Calculated properties

formula & symmetry & case & method & remark & result \\
\hline
Si on Ge's site in free-standing monolayer GeSe (puckered) & - & - & r2SCAN+rVV10 & - & most stable charge with Fermi level in mid gap 0.00 e \\
Ta$_{2}$N & P$\bar{3}$1m, No. 162 & substitutional Bi impurity at the Ta site (BiTa) & optB86b-vdW on r2SCAN geometries & not checked against measurements & solution energy (against bulk Bi and bulk Ta) 5.32 eV \\
reaction Al(MeCp)I* → Al(MeCp)* + I* on Al-terminated D023-ZrAl3(110) & - & - & r2SCAN+rVV10//rev-vdW-DF2 & the same calculation in rev-vdW-DF2 missed its lab check; no saddle was found on the path & energy of the proposed path's top above the adsorbed reactant 0.00 eV \\
intermediate in the insertion reaction Ga(CH$_{3}$)$_{3}$ + SiHCl → Ga(SiHClCH$_{3}$)(CH$_{3}$)$_{2}$ in the gas phase & - & singlet, whose only reacting bonds are the old Ga-C and the new Si-C, off the path & r2SCAN-D4//ωB97X-D3(BJ) & not checked against measurements & enthalpy at 298 K relative to the separated reactants -87.7 kJ/mol \\
wurtzite GaN & P63mc & F on N's site next to Mn on Ga's site, net spin 4 μB at charge 0 and 5 μB at charge -1 & DD-r2SCAN & one charge is never the lowest (negative U); may be a broken-symmetry spin state; it has rearranged away from the named sites; such values missed their lab check & vertical photoionization energy (electron release from charge -1) 1.82 eV; vertical emission energy if radiative (hole capture at charge -1) 1.87 eV \\
LaF3(0001) & - & ligand transfer F* + MoO2Cl2 → Cl* + MoO2FCl, which hands Cl to a top La atom (originally bonded to 9 F), 1.33 nm² cell & RPBE//r2SCAN+rVV10 & not checked against measurements & adsorption energy before reaction (negative if bound) 0.09 eV \\
amorphous In-Ga-Zn oxide (In:Ga:Zn = 1:1:4) & - & O atom (neighbours Ga at 1.82 Å (which has 5 O), Zn at 1.91 Å (4 O), In at 2.10 Å (6 O)), defect-free, quenched sample 6, 1 eV broadening, energy scale calibrated to ZnO's measured peak & r2SCAN with half a core hole & not checked against measurements; a learned potential made the glass & peak cross-section of the O K-edge absorption (1st of 4 peaks) 1.04 Mb; peak cross-section of the O K-edge absorption (2nd of 4 peaks) 0.94 Mb; peak cross-section of the O K-edge absorption (3rd of 4 peaks) 0.53 Mb; peak cross-section of the O K-edge absorption (4th of 4 peaks) 0.49 Mb \\
reactant complex of the gas-phase protolysis Ni(acac)2 + HCOOH → Ni(HCOO)(acac) + Hacac & - & triplet; Hacac: acetylacetone (enol), acac: acetylacetonate & ωB97M-V//ωB97X-D3(BJ) (ωB97X-V for some structures) & not checked against measurements; a ground state's spin is unsure & enthalpy at 298 K relative to the separated reactants -80.6 kJ/mol \\
low quartz (SiO$_{2}$) & - & Al-Zr pair (AlSi–ZrSi), net magnetization 2 μB (q = +1), 1 μB (q = 0), metastable geometry for q = 0 & HSE06 & it has rearranged away from the named sites; the same atoms are lower as another defect; from an extrapolated curve; such values missed their lab check & relaxation energy (charge +1, from the geometry of charge 0) 1.68 eV \\
amorphous InZnO_x (In/Zn = 1/2) & - & O atom (bonded to 2 In and 1 Zn; to 3 In and 1 Zn without the defect; 2.79 Å from the defect) at an O vacancy (charge +2; the missing O was bonded to 2 In and 2 Zn; nearest metals Zn at 1.7 Å, In at 2.2 Å, In at 2.3 Å, Zn at 2.9 Å and Zn at 3.2 Å) & r2SCAN & not checked against measurements; a learned potential made the glass; without the cell's charged background, about 0.2 eV higher per unit of positive charge; with the core hole its sign may differ & initial-state O 1s binding-energy shift (relative to its element's mean in the defect-free film) 0.22 eV; initial-state O 1s binding-energy shift (relative to the same atom without the defect) 0.38 eV \\
amorphous GaZnO_x (Ga/Zn = 1/5) & - & H atom (neighbours Zn at 1.68 Å (which has 3 O), Zn at 1.70 Å (3 O); nearest O at 2.52 and 2.62 Å) at an O vacancy with one H 3.4 Å away (charge 0; as H on metal; the missing O was bonded to 1 Ga and 3 Zn; the metals nearest to the vacant site are Ga at 1.6 Å, Zn at 1.9 Å, Zn at 2.4 Å, Zn at 2.5 Å and Zn at 3.3 Å) & r2SCAN & not checked against measurements; a learned potential made the glass; the structure isn't a minimum in HSE06; this form is never the stable one in HSE06 & isotropic ¹H hyperfine coupling 5.4 MHz; principal ¹H hyperfine value (smallest in size) 4.3 MHz; principal ¹H hyperfine value (middle in size) 4.6 MHz; principal ¹H hyperfine value (largest in size) 7.3 MHz \\
AlI$_{3}$ adsorbed on the CO-precovered (8.5 nm⁻²), Al/Ni-terminated NiAl(110) surface & - & periodic surface cell of 0.94 square nanometres & r2SCAN+rVV10//rev-vdW-DF2 & the same calculation in rev-vdW-DF2 missed its lab check on clean surfaces; it may split as it lands; it binds differently on the clean surface & change in adsorption energy from the clean surface (positive if weaker) 1.60 eV \\
luzonite Ga$_{0.75}$Al$_{0.25}$As & - & substitutional In impurity at the Ga site (InGa), chemically ordered alloy & r2SCAN with HSE06 band edges & - & only stable charge 0.00 e \\
(10$\bar{1}$0) surface of AlN with one NH$_{2}$ bonded to each outermost aluminum atom and one H to each outermost nitrogen atom & - & etch step *Al + *NH2 + HF(g) + NH3(g) → *Al-F + NH3(g) + NH3(g) (HF turning NH2 into NH3, with NH3 as the proton's relay), lateral cell size: 0.93 nm² & RPBE//r2SCAN+rVV10 & not checked against measurements & co-adsorption energy of both molecules before reaction (negative if bound) -0.40 eV; reaction energy (from the separated reactants to the separated products) -1.56 eV; reaction energy (from the separated reactants to the adsorbed products, before desorption) -0.41 eV \\
isolated B atom adsorbed on the basal plane of single-layer 1T-HfS$_{2}$ & - & - & transition-state theory on PBEsol & the same calculation in r2SCAN+rVV10 missed its lab check on barriers; the prefactor is assumed, and may be tenfold off & rate per path of hopping in the easiest direction (25 °C) 0.076 s⁻¹; rate per path of hopping in the easiest direction (100 °C) 60 s⁻¹; rate per path of hopping in the easiest direction (250 °C) 130000 s⁻¹; rate per path of hopping in the easiest direction (400 °C) 9.7e+06 s⁻¹ \\
bare β-Si$_{3}$N$_{4}$ (10$\bar{1}$0) surface & - & surface Si atom (bonded to 3 N, and to Cl of the adsorbate; 0.4 Å above the adsorbate-free surface's top heavy atom; Si-N 1.70 to 1.73 Å, Si-adsorbate Cl 2.04 Å) beside reacted SiCl4 (split into Cl2Si (on N) and 2 × Cl (on Si)), areal coverage of 0.76 per square nanometer & HSE06 ΔSCF on r2SCAN+rVV10 geometries & its lab check passed, but had no case like this; other products may be lower & core-level Si 2p3/2 binding energy (from the vacuum level of the adsorbate-free surface, calibrated to one measured line) 108.00 eV; core-level Si 2p3/2 binding-energy shift (relative to the substrate's own line) 0.56 eV \\
aqueous cleavage of the Si-P bond of SiH2(OH)-PH2 (a cluster model of phosphorus-doped silicon) by water (helped by H3PO4) & - & associative pathway, 3 additional explicit waters, etchant concentration 1 mol/L & ωB97M-V/C-PCM//B3LYP-D4 & this method missed its lab check & Gibbs energy barrier at 25 °C (largest rise from the reactants or any minimum reached first) 83.3 kJ/mol; log10 of the Eyring rate per bond in s⁻¹ (25 °C, 1 mol/L of etchant) -1.8 \\
the reaction Cu(CH3CH(CH2)CH3)* → Cu* + CH3CH(CH2)CH3* on Al/Cu-terminated θ-CuAl2(101) & - & - & r2SCAN+rVV10//rev-vdW-DF2 & this method puts whole depositions too far uphill; a bond is so stretched that an adsorbate may be little more than its pieces & reaction energy (each species adsorbed separately) -0.21 eV \\
reactant complex of the gas-phase reaction Ru(C2H5)Cp(CO)2 + Si(OH)3(Si(OH)3) → Ru(Si(OH)3)Cp(CO)2 + Si(OH)3(CH2CH3) & - & singlet; second reactant: a molecular model of an oxygen vacancy, which is an Si-Si bond; surface modeled: silica & ωB97X-D3(BJ) & - & entropy at 298 K and 1 bar relative to the separated reactants -189.1 J/(mol K); total Hirshfeld charge on the first reactant's atoms 0.02 e \\
amorphous In-Ga oxide (In:Ga = 1:5) & - & Ga atom (bonded to 4 O; 2.69 Å from the defect) at interstitial H (charge -1; as H on metal; nearest metals In at 1.8 Å, Ga at 2.5 Å, Ga at 2.7 Å, Ga at 2.9 Å and Ga at 3.0 Å) & HSE06 on r2SCAN geometries & such values missed their lab check; a learned potential made the glass; usually not the lowest form at this charge & quadrupole coupling C_Q of ⁷¹Ga -10.5 MHz \\
A-La$_{2}$O$_{3}$ & - & Hf-vacancy pair (HfLa–VO), charge -3, spin 1, on the O site with 4 La at a mean 2.39 Å, about Cs symmetry, nucleus: La with 6 O at 2.38 to 3.01 Å, with the most spin & HSE06 & hardly checked against measurements for such a metal; the ground state is unsure; the orbital term is left out, and may be large; the isotropic part lacks core polarization & principal ¹³⁹La hyperfine value (smallest in size) 43.6 MHz; principal ¹³⁹La hyperfine value (middle in size) 56.1 MHz; principal ¹³⁹La hyperfine value (largest in size) 65.2 MHz \\
cubic GaAs & - & Cu-H pair ($\mathrm{Cu_{Ga}}$–$\mathrm{H_{i}}$), charge -1, atom: As with 1 H at 1.54 Å and 3 Ga at 2.45 Å, 1.5 Å from the defect & r2SCAN & - & Bader charge of As (ground state) -0.28 e; change in the Bader charge of As (from the perfect crystal) 0.39 e \\
the reaction AlCpCl2* → AlCl2* + (Cp)* on Al/Ir-terminated IrAl(110) & - & - & optB88-vdW//rev-vdW-DF2 & the same calculation in rev-vdW-DF2 missed its lab check; an adsorbate's ring lies on the surface, and has nearly left its metal & activation barrier from the adsorbed reactant 0.81 eV \\
TiSi & Pnma & interstitial Sb & optB86b-vdW on r2SCAN geometries & not checked against measurements; it pushes an atom of Si off its site & solution energy (against bulk Sb) 5.62 eV \\
adsorbate-free Ni(111) surface & - & ordered monolayer of the phosphonic acid C7H9O3P (R-PO(OH)2 → RPO3H* + ½ H2, R = benzyl), 4.81 × 10¹⁴ molecules/cm², 2 per cell & rev-vdW-DF2 & this kind of calculation missed its lab check; such changes were mostly too negative & change in work function on coating -1.08 eV \\
one O atom on free-standing single-layer 1H-WSe$_{2}$ with an opposite-face Se divacancy of minimal separation & - & - & r2SCAN+rVV10 & barely checked against measurements & binding energy (at its deepest site, against the free atom, positive if bound) 7.06 eV; energy relative to ½ O2 (at its deepest site) -4.25 eV; energy relative to an adatom on the pristine sheet (at its deepest site) -4.68 eV \\
p(2×2) buckled-dimer model of the bare Si$_{0.5}$Ge$_{0.5}$(100) surface & - & one impact of a neutral 50 eV Ar atom, normal incidence, impact parameters 0.68 Å to Ge (4.4 Å deep) and 1.25 Å to Si (5.8 Å deep), slab at 0 K, depth measured from the topmost host atom, positive inward & r2SCAN molecular dynamics & the slab is thin for this impact; one trajectory, not a mean & depth of the projectile (at 26.4 fs) 1.77 Å; depth of the projectile (at 31 fs) 2.42 Å; depth of the projectile (at 38.5 fs) 3.25 Å; depth of the projectile (at 75.8 fs) 2.79 Å; depth of the projectile (at 206.8 fs) 2.54 Å; depth of the projectile (at 332.8 fs) 4.68 Å \\
amorphous phase of Al$_{2}$SiO$_{5}$ & - & reaction Al-O + NH3 → Al-NH2 + H-O of one molecule with one Al-O bond, product, from one representative scissile bond (1.8 Å) with the attacked Al centre bound to 4 O and the leaving-group O bound to 3 Al at 123° and 127° to the scissile bond & r2SCAN+rVV10 & a learned potential made the glass; other bonds change too; the attacked bond doesn't fully break & Bader charge of the attacked Al 2.51 e; Bader charge of the leaving O -1.57 e; Bader charge of the molecule's N -1.70 e; Bader charge of the transferred H 0.66 e \\
ZnInGaO$_{4}$ & R3m, No. 160 & substitutional vanadium impurity at the In site, ordered model, q = +1, S = 1/2 & PBEsol (partly with r2SCAN force constants) + T-matrix & not checked against measurements; the defect's scattering is probably a little low; a charged defect's resonance can depend on the cell's size; leaves out scattering by the defect's spin or reorientation; the change in the bonds probably reaches beyond the atoms calculated; the real, disordered material conducts heat much less well; sensitive to a small gap between the defect's levels & lowest resonant phonon-scattering frequency (sharp or broad, from the scattering phase shifts) 2.3 THz \\
bare Mo(110) & - & gain peak (mostly the antisymmetric deformation of CH3 bonded to C) in the infrared difference spectrum (after less before, reacting groups only, field normal to the surface, 20 cm-1 line width) of the step Ru(dmbd)(CO)3 → Ru(dmbd)(CO)2* + CO* (dmbd = 2,3-dimethylbutadiene), 1.1 nm² cell & r2SCAN+rVV10 & not checked against measurements; the product may have lower forms & infrared intensity gained (per cell, as that of one line of the same height) 6.8 km/mol \\
reaction Ir(cod)(Cp)* → Ir(cod)* + (Cp)* on Ir(211) & - & cod: 1,5-cyclooctadiene & harmonic transition-state theory on rev-vdW-DF2 & this method missed its lab check on barriers; an adsorbate's ring lies on the surface, and has nearly left its metal; the path may rise further; only an estimate, as no saddle converged & log10 of the forward rate constant in s⁻¹ (200 °C) -1.7; log10 of the forward rate constant in s⁻¹ (300 °C) 0.8; log10 of the forward rate constant in s⁻¹ (400 °C) 2.5 \\
corundum (Al$_{2}$O$_{3}$) & - & substitutional Tc impurity at the Al site (TcAl), charge +3, spin 1/2, about C1 symmetry, nucleus: Al with 6 O at 1.79 to 2.11 Å, 2.91 Å from the atom with the most spin & HSE06 & - & quadrupole coupling eQVzz/h of ²⁷Al -4.13 MHz; field-gradient asymmetry η 0.31; net spin on the atom (in its Voronoi cell) 0.005 electrons; net s spin on the atom (in its PAW sphere) 0.002 electrons; net p spin on the atom (in its PAW sphere) 0.002 electrons \\